| compound | symmetry | case | functional | remark | result |
|---|---|---|---|---|---|
| α-GaN | - | pair made of a Sn dopant on a Ga site and a N monovacancy (SnGa–VN), charge +1, spin 1/2, about C1 symmetry, nucleus: Ga with 3 N at 1.92 to 1.96 Å, with the most spin | PBEsol on HSE06 geometries | - | quadrupole coupling eQVzz/h of ⁶⁹Ga 43.1 MHz; net spin on the atom (in its Voronoi cell) 0.160 electrons |
| monoclinic Ga2O3 | - | pair made of a Sn dopant on a Ga site and a Ga monovacancy (SnGa–VGa), charge -1, spin 1/2, on the Ga site with 4 O at a mean 1.84 Å and the Ga site with 4 O at a mean 1.84 Å, about Cs symmetry, nucleus: Ga with 4 O at 1.83 to 1.86 Å, 3.27 Å from the atom with the most spin, mean of 2 alike | HSE06 | this charge is never the stable one | quadrupole coupling eQVzz/h of ⁶⁹Ga 13.6 MHz; field-gradient asymmetry η 0.67; net spin on the atom (in its Voronoi cell) -0.001 electrons |
| α-Al2O3 | R-3c | Ga on Al's site next to a vacancy of Al, charge 0, spin 3/2, about C1 symmetry, nucleus: Ga with 6 O at 1.87 to 2.06 Å, part of the defect, 2.03 Å from the atom with the most spin | DD-PBE0 on HSE06 geometries | a state with opposed spins is lower; the ground state is unsure | quadrupole coupling eQVzz/h of ⁶⁹Ga 14.1 MHz; net spin on the atom (in its Voronoi cell) -0.007 electrons |
| bixbyite In2O3 | - | pair made of a Ga dopant on an In site and a Ga dopant on an In site (GaIn–GaIn), charge +1, spin 1/2, on the In site with 6 O at a mean 2.18 Å and the In site with 6 O at a mean 2.19 Å, about C1 symmetry, nucleus: Ga with 5 O at 1.90 to 2.06 Å, part of the defect, 2.75 Å from the atom with the most spin | PBEsol on HSE06 geometries | the sign means little, as η is near 1 | quadrupole coupling eQVzz/h of ⁶⁹Ga 13.1 MHz |
| monoclinic ZrO2 | P21/c | pair made of a Ga dopant on a Zr site and a N dopant on an O site (GaZr–NO), charge +1, spin 1/2, on the O site with 3 Zr at a mean 2.09 Å, about C1 symmetry, nucleus: Ga with 4 O at 1.85 to 2.17 Å and 1 N at 1.93 Å, part of the defect, 1.93 Å from the atom with the most spin | PBEsol on HSE06 geometries | this charge is never the stable one | quadrupole coupling eQVzz/h of ⁶⁹Ga -24.1 MHz; net spin on the atom (in its Voronoi cell) -0.002 electrons |